ordered WTe₀.₅Se₁.₅ [No. 156] by r²SCAN and r²SCAN+rVV10 (remark: signs depend on the cell's orientation) → linear electro-optic coefficient r33 -2.44 pm/V, linear electro-optic coefficient r51 -0.23 pm/V, linear electro-optic coefficient r22 0.22 pm/V, linear electro-optic coefficient r13 -0.14 pm/V
Zr₂ON₂ [No. 1] by r2SCAN (remark: signs depend on the cell's orientation) → linear electro-optic coefficient r51 -0.15 pm/V, linear electro-optic coefficient r63 -0.13 pm/V, linear electro-optic coefficient r41 -0.12 pm/V, linear electro-optic coefficient r13 -0.08 pm/V, linear electro-optic coefficient r42 -0.08 pm/V, linear electro-optic coefficient r61 -0.04 pm/V
K2ZnP4O12 [Cc] by r2SCAN (remark: signs depend on the cell's orientation) → linear electro-optic coefficient r31 -0.21 pm/V, linear electro-optic coefficient r62 0.17 pm/V, linear electro-optic coefficient r11 0.17 pm/V, linear electro-optic coefficient r23 0.15 pm/V
Hf₃GeO₈ [No. 215] by r2SCAN (remark: signs depend on the cell's orientation) → linear electro-optic coefficient r41 1.51 pm/V
CAS2 (CaAl₂Si₂O₈) [No. 4] by r2SCAN (remark: signs depend on the cell's orientation) → linear electro-optic coefficient r12 -0.08 pm/V, linear electro-optic coefficient r41 -0.06 pm/V
C₄H₁₂AgNS₅ [No. 9] by r²SCAN and r²SCAN+rVV10 (remark: signs depend on the cell's orientation) → linear electro-optic coefficient r42 0.60 pm/V, linear electro-optic coefficient r51 -0.47 pm/V, linear electro-optic coefficient r13 -0.38 pm/V, linear electro-optic coefficient r62 -0.10 pm/V
NdK₂P₅O₁₅ [No. 9] by r2SCAN (remark: signs depend on the cell's orientation) → linear electro-optic coefficient r53 0.12 pm/V, linear electro-optic coefficient r31 -0.07 pm/V, linear electro-optic coefficient r42 0.03 pm/V, linear electro-optic coefficient r21 0.00 pm/V
Be₂Si₂As₃P [No. 5] by r2SCAN (remark: signs depend on the cell's orientation) → linear electro-optic coefficient r41 0.63 pm/V, linear electro-optic coefficient r61 -0.61 pm/V, linear electro-optic coefficient r12 -0.59 pm/V, linear electro-optic coefficient r63 0.58 pm/V, linear electro-optic coefficient r52 0.57 pm/V, linear electro-optic coefficient r43 0.52 pm/V
BaSr11Al4O16F4 [P422] by r2SCAN (remark: signs depend on the cell's orientation) → linear electro-optic coefficient r41 0.19 pm/V
K2TiF6 [P63mc] by r2SCAN (remark: signs depend on the cell's orientation) → linear electro-optic coefficient r13 -0.62 pm/V, linear electro-optic coefficient r51 0.23 pm/V, linear electro-optic coefficient r33 -0.17 pm/V
wurtzite beryllium selenide by r2SCAN (remark: signs depend on the cell's orientation) → linear electro-optic coefficient r33 0.45 pm/V, linear electro-optic coefficient r13 -0.24 pm/V, linear electro-optic coefficient r51 -0.17 pm/V
beryllium hypophosphite (Be(H₂PO₂)₂) [No. 92] by r²SCAN and r²SCAN+rVV10 (remark: signs depend on the cell's orientation) → linear electro-optic coefficient r41 0.04 pm/V
Ag₂SrGeSeS₃ [No. 1] by r2SCAN (remark: signs depend on the cell's orientation) → linear electro-optic coefficient r32 1.64 pm/V, linear electro-optic coefficient r31 1.32 pm/V, linear electro-optic coefficient r51 -0.67 pm/V, linear electro-optic coefficient r52 0.62 pm/V, linear electro-optic coefficient r42 0.61 pm/V, linear electro-optic coefficient r41 -0.47 pm/V
Ag₂BaGeSe₂S₂ [No. 5] by r²SCAN and r²SCAN+rVV10 (remark: signs depend on the cell's orientation) → linear electro-optic coefficient r22 -0.56 pm/V, linear electro-optic coefficient r52 -0.13 pm/V
LaYV2O8 [I-4m2] by r2SCAN (remark: signs depend on the cell's orientation) → linear electro-optic coefficient r13 0.74 pm/V, linear electro-optic coefficient r51 0.39 pm/V
Au₂BaGeSe₂S₂ [No. 5] by r²SCAN and r²SCAN+rVV10 (remark: signs depend on the cell's orientation) → linear electro-optic coefficient r61 -4.15 pm/V, linear electro-optic coefficient r43 3.75 pm/V, linear electro-optic coefficient r12 -3.71 pm/V, linear electro-optic coefficient r63 3.41 pm/V, linear electro-optic coefficient r32 1.57 pm/V, linear electro-optic coefficient r52 1.24 pm/V